Calculated properties

Crystal  Case  Functional  Remark  Shortest Zr(adsorbate)-Ge(surface) bond length [Å]  Shortest Cl(adsorbate)-Si(surface) bond length [Å]  Maximum change in Zr–Cl bond length upon adsorption [Å]
ZrCl$_4$ on bare, buckled-dimer Si$_{0.5}$Ge$_{0.5}$(100) with p(2×2) periodicity  molecular adsorption, coverage 0.82 nm⁻²  r2SCAN+rVV10  one random arrangement of the alloy  2.96  2.26  0.267